Simulation summary

Crystal  Symmetry  System  Functional  Eg (HSE06 starting point for G₀W₀) [eV]
ilmenite-type manganese metastannate  -  -  DFT (HSE06)  2.45
sodium lithium manganese oxide (NaLiMnO2)  #115  start: HSE06  DFT (HSE06)  2.10
Co2F3  R-3c  start: HSE06  DFT (HSE06)  1.85
rutile nickelous fluoride  -  start: HSE06  DFT (HSE06)  5.92
MnFeO3  P-1  start: HSE06  DFT (HSE06)  2.00
nickel vanadium fluoride (NiVF4)  #65  start: HSE06  DFT (HSE06)  2.49
silver nickel fluoride (Ag3Ni2F7)  #38  start: HSE06  DFT (HSE06)  3.09
spinel MnFe2O4  Fd-3m  start: HSE06  DFT (HSE06)  1.59
indium vanadium fluoride (InVF3)  #148  start: HSE06  DFT (HSE06)  1.90
nickel cobalt oxide (NiCoO3)  #148  -  DFT (HSE06)  1.86
iron oxide (Fe5O7)  #8  -  DFT (HSE06)  0.82
rubidium cobalt oxide (RbCoO2)  #122  start: HSE06  DFT (HSE06)  2.84
MnF3 (manganic fluoride)  #20  start: HSE06  DFT (HSE06)  2.37
Mn2La2O2S3  #119  start: HSE06  DFT (HSE06)  3.51
magnesium cobalt iron oxide (MgCoFe4O8)  #160  -  DFT (HSE06)  2.08
cubic caesium manganese fluoride  -  start: HSE06  DFT (HSE06)  6.04